| Crystal | Symmetry | Method | Volume [Å³ per atom] |
|---|---|---|---|
| O5Sc2Ti | Cmc2_1, No. 36 | DFT-r2SCAN | 12.5 |